C14H10BrNS (space group P-1) by r²SCAN+rVV10 → C44 7.1 GPa, C55 8.6 GPa, C66 6.5 GPa, C14 -0.3 GPa, C15 -1.1 GPa, C16 1.2 GPa
C2H10CeCl3O3 (space group P-1) by r²SCAN+rVV10 → C24 -3.6 GPa, C25 -0.1 GPa, C26 -1.3 GPa, C34 3.3 GPa, C35 5.2 GPa, C36 -0.6 GPa
PaCl5 (protactinium pentachloride) (space group C2/c) by r²SCAN+rVV10 → C44 6.4 GPa, C55 10.1 GPa, C66 4.3 GPa, C15 -1.7 GPa, C25 0.7 GPa, C35 -11.9 GPa
C20H24CuN18O8 (space group P-1) by r²SCAN+rVV10 → C44 7.1 GPa, C55 7.0 GPa, C66 9.2 GPa, C14 0.4 GPa, C15 3.0 GPa, C16 -3.6 GPa